Calculated properties

r²SCAN+rVV10 run on IrAsS4 [C2/m, no. 12] finished: calculated min. direct gap (incl. SOC) = 1.00 eV
r2SCAN run on Sc5TaC4 [C2/m, no. 12] finished: colour parameter L* = 71, color coordinate a* = 3, b* coordinate in CIELAB colour space = 12, C* (CIELAB color) = 12
r2SCAN run on Bi2MgO5 [Pbca] finished: effective mass of holes in the a direction = 5.6 mₑ, effective hole mass along the crystallographic c axis = 6.2 mₑ, hole effective mass along b = 11 mₑ
HSE06 run on K2AgFeF6 [R-3] finished: largest absolute integrated magnetization in any Fe atomic sphere = 4.11 μ_B
r2SCAN run on VIr2Pt [Ama2, no. 40] finished: colour parameter L* = 85, color coordinate a* = -1, b* coordinate in CIELAB colour space = -3, C* (CIELAB color) = 3
r2SCAN run on RuPtP [Pnma, no. 62] finished: elastic shear modulus = 80.6 GPa, modulus of elasticity in tension = 217 GPa, Poisson ratio = 0.35, mass density = 12.4 g/cm^3, K = 235 GPa, universal anisotropy = 2.2
r2SCAN run on AgGaAl4 [P21/m, no. 11] finished: C46 = 8.1 GPa
r2SCAN run on BaPdSn2 [Cmcm, no. 63] finished: unscreened Drude plasma frequency ħω_p = 4.30 eV, minimum unscreened plasma energy over polarizations = 3.13 eV, position of the lowest plasmon resonance = 11.03 eV, plasmonic FOM (−Re ε/Im ε) at 633 nm = 0.20, fraction of incident sunlight absorbed by an opaque specimen = 46 %, luminous transmittance of a 10 nm thick film = 39 %
r2SCAN run on Mg2Au8Zn [Immm] finished: main component Vzz of the EFG tensor at Mg = -1.23 ×10²¹ V/m², η of the EFG at Mg = 0.23, magnitude of CQ(Mg) = 5.92 MHz, highest NQR transition frequency for Mg = 1.76 MHz, main component Vzz of the EFG tensor at Zn = 5.32 ×10²¹ V/m², η of the EFG at Zn = 0.12
r²SCAN shifted to the HSE06 gap run on PbCu2O2 [C2/c, no. 15] finished: calculated excess of the optical onset over the energy gap = 0.81 eV, photon energy at which the direct absorption coefficient reaches 10 μm⁻¹ = 2.79 eV, linear absorption coefficient (direct transitions, 589 nm) = 0.35 per μm, ideal solar cell efficiency for a 0.5 μm thick absorber with direct absorption only = 11.9 %
r2SCAN run on Hf2PdZn [P4/mmm, no. 123] finished: mean Hf Bader volume = 15.4 Å³, mean Pd Bader volume = 22.1 Å³, mean Zn Bader volume = 18.6 Å³
r2SCAN run on K3Cu2MgCl9 [P-3m1, no. 164] finished: conduction-band density-of-states effective mass = 1.3 mₑ, effective density of states for electrons at room temperature = 3.7e+19 per cm³, energy distance to the next-lowest conduction band with the same spin orientation = 0.00 eV, hole effective mass mp* = 1.5 mₑ, density-of-states mass md* for holes = 2.2 mₑ, effective density of states in the valence band at room temperature = 8.4e+19 per cm³
GW (G0W0 from r²SCAN) run on In5As3Se3 [Pmm2, no. 25] finished: calculated smallest direct band-gap energy Eg,dir = 1.04 eV, quasiparticle residue at the top of the valence band = 0.72, Z_CBM = 0.77, calculated energy gap including spin-orbit interaction = 1.01 eV, calculated min. direct gap (incl. SOC) = 1.03 eV
r2SCAN run on BaCu2Si2 [Cmcm, no. 63] finished: resistivity–mean free path product along the worst axis = 28.6 ×10⁻¹⁶ Ω m²
r2SCAN run on La2PdSn3 [Cm, no. 8] finished: density of electronic states at εF = 0.52 per eV per atom
r²SCAN+rVV10 run on Cs3ScSb2Te6 [C2/m, no. 12] finished: Cs 5p orbital occupancy per atom = 6.0, centre of gravity of the occupied Cs 5p states with respect to the top of the valence band = -9.12 eV, Sc 3d orbital occupancy per atom = 1.6, centre of gravity of the occupied Sc 3d states with respect to the top of the valence band = -1.75 eV, Sb 5s orbital occupancy per atom = 2.0, centre of gravity of the occupied Sb 5s states with respect to the top of the valence band = -8.38 eV
HSE06 run on RbNa2UCl6 [R3] finished: largest absolute integrated magnetization in any U atomic sphere = 2.73 μ_B
r2SCAN run on Mn4Pd5Cu [Pmmm] finished: bare plasma frequency ωpl = 3.20 eV, root-mean-square Fermi velocity = 5.80 ×10⁵ m/s, λ × ρ0 = 30.3 ×10⁻¹⁶ Ω m², lowest free-carrier plasma energy = 2.90 eV, Drude plasma energy (maximum over directions) = 3.56 eV, resistivity–mean free path product along the best axis = 26.4 ×10⁻¹⁶ Ω m²
r2SCAN run on Ti4NiAu [P4/mmm, no. 123] finished: average Ti Bader charge = 0.69 e, average Ni Bader charge = -1.46 e, average Au Bader charge = -1.30 e
r2SCAN run on Ba2Mg4InGa3 [P-4m2, no. 115] finished: elastic shear modulus = 19.1 GPa, modulus of elasticity in tension = 49.0 GPa, Poisson ratio = 0.29, mass density = 4.29 g/cm^3, K = 38.0 GPa, universal anisotropy = 0.20
r²SCAN with spin–orbit coupling run on BaAcGaS4 [P21/m] finished: SOC-induced valence-band spin splitting = 0.00 meV, spin-splitting parameter α of the valence band = 0.00 eV Å, conduction-electron spin splitting = 0.00 meV, spin-splitting parameter α of the conduction band = 0.00 eV Å
HSE06 run on Rb3Re2NCl10 [I4/mmm, no. 139] finished: largest absolute integrated magnetization in any Re atomic sphere = 0.85 μ_B, largest absolute integrated magnetization in any N atomic sphere = 0.37 μ_B
r2SCAN run on ScRh3B4 [P63/m, no. 176] finished: optical absorption per unit volume of a small spherical particle in water between 400 and 700 nm = 9.2 μm²/μm³, optical absorption per unit volume of a small spherical particle in water between 700 and 1350 nm = 2.0 μm²/μm³
HSE06 run on Na2BeSiS4 [I-4, no. 82] finished: calculated VBM–CBM gap = 4.86 eV